formula, symmetry, system, method, remark, mean density of states in a window of roughly ±0.4 eV centred on E_F [states/eV per atom]
tetragonal Au4 Ni1 Zn3, "P4/mmm, No. 123", -, GGA-PBEsol, -, 0.434
tetragonal Nb2 V1 W1, "P4/mmm, No. 123", "neutral niobium vacancy, supercell of 32 atoms", HSE06, not the ground state; doubtful, 0.962